DFT results

With transition-state theory on ωB97M-V//r²SCAN+rVV10, we obtain for the reaction [C2H2N3]* + MoO2Cl2 → Cl* + [C2H2N3]MoO2Cl at a full inhibitor layer of 1,2,4-triazole (bound by triazole + OH* → C2H2N3* + H2O; 3.4 per nm²), less one molecule per cell, on amorphous SiO2 with 4.1 OH per nm² (1.45 nm² cell, gas at 10 Pa) (remark: not checked against measurements; one patch of a glass that a learned potential made; the slab has a lower form; with estimated vibrations) a log10 of the rate constant from the adsorbed state in s⁻¹ at 400 °C of 3.6.